(10-11) Ag3 Bi1 Te3 surface [R-3], Te-terminated, with Ag beneath, from the bulk band edges by HSE06 => conduction band minimum below the vacuum level 4.03 eV
La0.25Sr0.75Pd2Ge2 [I4/mmm], random-alloy phase by r²SCAN => mixing enthalpy ΔH_mix 4.0 meV atom⁻¹, interaction parameter Ω 0.106 eV per shared site, crystallographic density D_x 7.70 g/cc, relative volume of mixing ΔV_mix/V_Vegard -0.1 %